Simulation summary

clean (100) surface of silicon with p(2×2) ordering of buckled dimers, surface Si atom (bonded to 3 Si, and to N of the adsorbate; 0.2 Å below the adsorbate-free surface's top heavy atom) beside reacted SiH3(NEt2) (split into SiH3 (on Si) and C4H10N (on Si)), surface concentration Γ = 0.85 nm⁻²
functional: HSE06 ΔSCF on r2SCAN+rVV10 geometries
remark: its lab check passed, but had no case like this; other products may be lower
core-level Si 2p3/2 binding energy (from the vacuum level of the adsorbate-free surface, calibrated to one measured line): 104.92 eV
core-level Si 2p3/2 binding-energy shift (relative to the substrate's own line): 0.62 eV